2H-AlN, Ti_Al-Li_Al, charge 0, spin 1/2, about Cs symmetry, nucleus: N with 3 Al at 1.82 to 1.84 Å and 1 Li at 1.94 Å, 3.33 Å from the atom with the most spin, mean of 2 alike | HSE06 hybrid DFT (remark: the sign means little, as η is near 1) | ¹⁴N quadrupole coupling constant e²qQ/h -0.53 MHz | EFG asymmetry parameter η 0.99